When hafnium platinum nickel silicide (Hf3Pt2NiSi3) (P3m1, no. 156) is calculated with PBEsol+DMFT, the calculated band gap is 0.83 eV.